Simulation summary

compound, symmetry, system, theory, remark, result
H3PO4 + GaCl2(NH2)(H2O) reaction leading to NH3 + P(O)(OH)2(OGaCl2(H2O)) in an aqueous medium, -, "un-ionized molecules at 1 M in pure water, without explicit solvation", ωB97M-V/SMD//B3LYP-D4, checked against only a few measurements, Gibbs energy of reaction at 25 °C 19.7 kJ/mol; electronic energy of reaction 10.3 kJ/mol
isolated system of one neutral lithium atom and one neutral lead atom, -, "lowest-energy electronic solution found, vs. two non-interacting atoms", scalar-relativistic MP2, "not checked against measurements; lacks spin-orbit coupling, which matters here", interaction energy (2.2 Å apart) -1.034 eV
monoclinic ZrO2, P21/c, "Ta on Zr's site next to interstitial H, charge 0, C1 symmetry, local vibrational mode: the highest of 3, mainly a stretch of Ta-H", r²SCAN, -, share of the mode's kinetic energy (on the defect's H) 0.99
surface reaction Hacac(ads) → acac(ads) + H(ads) on Mo(321), -, "Hacac: acetylacetone (enol), acac: acetylacetonate", RPBE//rev-vdW-DF2, not checked against measurements, reaction energy (each species adsorbed separately) -1.01 eV
adsorbed CH2CHCHC on N/Ti-terminated TiN(100), -, -, r2SCAN+rVV10//rev-vdW-DF2, the same calculation in rev-vdW-DF2 missed its lab check, formation energy (against CH4(g) and H2(g)) 5.85 eV
D022 titanium trialuminide, -, "TiAl3 prototype, Pearson symbol tI8", LAK, not checked against measurements, Fermi surface area summed over both spins 21.4 Å⁻²; mean Fermi velocity 5.92 ×10⁵ m/s; density of states at the Fermi level 0.381 states/(eV atom)
a-InGaZnO (In:Ga:Zn = 3:1:2), -, "O atom (bonded to 3 In and 1 Zn; 3.02 Å from the defect) at an O vacancy holding two H (charge 0; as two H on metals; the missing O was bonded to 2 In and 1 Ga; nearest metals In at 1.8 Å, Ga at 2.1 Å, In at 2.4 Å, Ga at 3.1 Å and Zn at 3.4 Å)", r²SCAN, not checked against measurements; a learned potential made the glass; includes a lasting rearrangement of the glass; with the core hole its sign may differ, initial-state O 1s binding-energy shift (relative to its element's mean in the defect-free film) 0.40 eV; initial-state O 1s binding-energy shift (relative to the same atom without the defect) 0.11 eV
"bare molybdenum(110) versus amorphous TiO2, OH coverage 4.1 nm⁻²", -, "initial uptake of MoOCl4 with no inhibitor, at 10 Pa precursor", transition-state theory on optB88-vdW//r2SCAN+rVV10 (no better than guessing on published processes), "r2SCAN+rVV10 missed its lab check on sticking probabilities; first steps on ideal surfaces, not a film's selectivity; one patch of a glass that a learned potential made; this approach missed its lab check on selectivity; uptake on Mo(110) may be too high", log10 of the uptake rate on Mo(110) over that on TiO2 (250 °C) 0.1; log10 of the uptake rate on Mo(110) over that on TiO2 (400 °C) 0.7; log10 of the uptake rate on Mo(110) over that on TiO2 (550 °C) 1.4